compound & symmetry & case & theory & remark & result \\
\hline
SnTe$_{2}$ & P$\bar{3}$m1, No. 164 & (0001) surface, 11.3 Å thick layer & rev-vdW-DF2 & - & calculated band gap E$_{g}$ 0.00 eV \\
wolframite-type GaTaO$_{4}$ & - & (010) surface, 16.7 Å thick layer & SOGGA & doubtful: it includes the strain energy of another functional's geometry & surface energy γ 1.43 J/m² \\
Au5In6Sb4 & P1 & Pb substituting for In (site 5 of 6), 1 in 12 & PBEsol & - & ΔE$_{sub}$ 0.30 eV \\
Fe$_{2}$Si & P$\bar{3}$m1, No. 164 & - & PBEsol+DMFT & - & largest long-lived d-shell local moment in the paramagnetic state 2.300 μ_B; largest equal-time local magnetic moment of any d shell 2.572 μ_B \\
scheelite-type ScVO$_{4}$ & - & tantalum substitutional on vanadium (Ta$_\text{V}$), substituted fraction x = 1/8 & HSE06 & doubtful: it includes the strain energy of another functional's geometry & ΔE$_{sub}$ -1.58 eV \\
Fe$_{2}$AlGe & P4/mmm, No. 123 & neutral aluminum-on-germanium antisite defect (Al$_\text{Ge}$), 32-atom supercell & PBEsol & doubtful & total spin magnetic moment of the cell 2.671 μ_B \\
BaPbHf$_{2}$O$_{6}$ & Imm2, No. 44 & sulfur substitutional on oxygen (S$_\text{O}$) (site 1 of 3), substituted fraction x = 1/18 & PBEsol & - & lattice parameter along the a axis 5.870 angstrom; b lattice parameter 8.523 angstrom; unit cell dimension c 5.838 angstrom; average bond length at the dopant site (2 nearest neighbors) 2.433 angstrom; relative change in volume per atom 2.263 % \\
La$_{5}$AuSn$_{2}$ & Pbam, No. 55 & (100) surface, 12.1 Å thick layer & r2SCAN & - & average nearest-neighbour interatomic distance 3.133 angstrom; z$_{max}$ − z$_{min}$ of the slab's atomic positions 11.42 angstrom; minimum distance between any two atoms 2.973 angstrom \\